monoclinic hafnium oxide, interstitial Rh (Rh_{i}), net magnetization 0 μB (q = +3), 1 μB (q = +2) by HISS (remark: a lower electronic state was found; an unsure charge correction; such values missed their lab check) -> vertical emission energy for radiative electron capture at charge state +3 2.41 eV